Simulation summary

Formula  Space group  Functional  Colour parameter L*  a*  CIELAB b* (+ yellow, − blue)  C*ab
YCu4Sn  F-43m  r2SCAN meta-GGA  88  -1  7  7
monoclinic NiNb₂Se₆  C2/m  r2SCAN+rVV10  68  -1  5  5